DFT results

## CaZnPb (P6_3/mmc)
r2SCAN results
calcium 3d density of states at the Fermi energy per eV per calcium atom: 0.092
zinc 3d density of states at the Fermi energy per eV per zinc atom: 0.002
lead 6s density of states at the Fermi energy per eV per lead atom: 0.006
lead 6p density of states at the Fermi energy per eV per lead atom: 0.060

## YbAuSb (P6_3mc)
r2SCAN results
plasma frequency ω_p: 1.28 eV
rms band velocity at the Fermi level: 3.24 ×10⁵ m/s
λ × ρ_0: 105 ×10⁻¹⁶ Ω m²
lowest free-carrier plasma energy: 0.90 eV
max. plasma freq.: 1.44 eV
best-axis ρλ: 86.4 ×10⁻¹⁶ Ω m²

## Sr2InRh3O8 (R3m)
r2SCAN+SOC results
band gap E_g including spin-orbit coupling (r2SCAN): 1.56 eV

## Sc2WC3 (Pbam)
r2SCAN results
C–C nearest-neighbor distance: 1.57 Å
shortest W–C bond length: 2.08 Å
shortest Sc–C bond length: 2.26 Å

## La2PtZn4Ga3 (P-4m2)
r2SCAN results
average Bader charge of La: 1.53 e
average Bader charge of Pt: -1.20 e
average Bader charge of Zn: -0.14 e
average Bader charge of Ga: -0.43 e

## MgN2Cl2 (C2/m)
r2SCAN+rVV10 results
electron effective mass along the b axis: 1.6 m₀
electron effective mass along a: 1.9 m₀

## Ca2Rh4InSn3 (P-4m2)
r2SCAN results
ΔH_f: -0.65 eV atom⁻¹

## V2WIr5 (Pbam)
r2SCAN results
DOS at E_F: 0.58 per eV per atom

## Sc2PtSn (P2_1/m)
r2SCAN results
46 component of the elastic stiffness tensor in Voigt notation: 2.7 GPa

## MnPO4 (manganese(III) phosphate) (C2/c)
r2SCAN+U results
average volume per atom: 13.5 Å³/atom

## Tl3Cu2O4 (C2/c)
r2SCAN+U results
theoretical E_g (direct): 0.44 eV
theoretical band gap in the presence of spin-orbit coupling: 0.38 eV

## LuFe6Sn6 (P6/mmm)
r2SCAN results
lutetium 5d density of states at the Fermi energy per eV per lutetium atom: 0.70
lutetium 4f density of states at the Fermi energy per eV per lutetium atom: 0.002
iron 3d density of states at the Fermi energy per eV per iron atom: 0.54
tin 5s density of states at the Fermi energy per eV per tin atom: 0.037
tin 5p density of states at the Fermi energy per eV per tin atom: 0.16